| Crystal | Symmetry | Case | Method | Remark | Result |
|---|---|---|---|---|---|
| Al3GaBP5 | R3m, rhombohedral | biaxial ε∥ = -1%, (10-10) plane | r²SCAN | - | hole eff. mass (directional harmonic avg.) 0.325 m₀; energy relative to the unstrained structure 2.465 meV atom⁻¹; average in-plane stress (tensile positive) -2.102 GPa |
| TaYN2O | C2/m, monoclinic | - | HLE17 | - | hole eff. mass (directional harmonic avg.) 0.363 m₀ |
| HgK2SiTe4 | I-42m, tetragonal | - | HSE06 | doubtful | hole eff. mass (directional harmonic avg.) 0.748 m₀ |
| gallium aluminum nitride GaAl2N3 | Imm2, orthorhombic | - | TASK | doubtful | hole eff. mass (directional harmonic avg.) 0.642 m₀ |